Compound  Space group  Case  Functional  Remark  Isotropic ²⁹Si hyperfine parameter A_iso [MHz]  ²⁹Si anisotropic HFCC A_aniso (A∥ = A_iso + 2A_aniso) [MHz]
4H-carborundum  -  complex formed by the Si vacancy and a P-for-Si substitution, 4H polytype, charge -1, spin 1, on the hexagonal site of Si and the quasi-cubic site of Si, about Cs symmetry, nucleus: Si with 4 C at 1.82 to 1.90 Å, 1.82 Å from the atom with the most spin, mean of 2 alike  r²SCAN on HSE06 geometries  the isotropic part lacks core polarization  13.9  0.12
diamond cubic elemental silicon  -  substitutional vanadium impurity, charge -1, spin 1, about Td symmetry, nucleus: Si with 4 Si at 2.34 to 2.36 Å, 3.88 Å from the atom with the most spin, mean of 12 alike  PBEsol on HSE06 geometries  the isotropic part lacks core polarization  -17.7  -0.28
beta-Si3N4  P63/m  interstitial Fe, charge 0, spin 1, about S6 symmetry, nucleus: Si with 4 N at 1.73 to 1.74 Å, 5.76 Å from the atom with the most spin, mean of 6 alike  PBEsol on HSE06 geometries  the isotropic part lacks core polarization  0.65  -0.09
bixbyite In2O3  Ia-3  Si on In's site next to interstitial O, charge 0, spin 1/2, on the In site with 6 O at a mean 2.19 Å, about C1 symmetry, nucleus: Si with 4 O at 1.62 to 1.68 Å, part of the defect, 3.49 Å from the atom with the most spin  HSE06 hybrid DFT  this charge is never the stable one; the isotropic part lacks core polarization  -8.01  -3.62
Si2N2O (disilicon dinitride oxide)  Cmc2_1  O vacancy, charge +1, spin 1/2, about Cs symmetry, nucleus: Si with 3 N at 1.69 to 1.70 Å, with the most spin, mean of 2 alike  PBEsol on HSE06 geometries  this charge is never the stable one; the isotropic part lacks core polarization  -179  -20.1
zinc-blende SiGe  F-43m  vacancy of Si, an ordered alloy, charge -2, spin 1, about C3v symmetry, nucleus: Si with 4 Ge at 2.40 to 2.44 Å, 2.44 Å from the atom with the most spin, mean of 6 alike  r²SCAN on HSE06 geometries  the ground state is unsure; the isotropic part lacks core polarization  -16.9  -2.99
α-quartz SiO2  P3221  Al on Si's site next to Al on Si's site, charge -1, spin 1/2, about C1 symmetry, nucleus: Si with 4 O at 1.58 to 1.62 Å, 3.47 Å from the atom with the most spin  HSE06 hybrid DFT  the isotropic part lacks core polarization  0.74  -0.34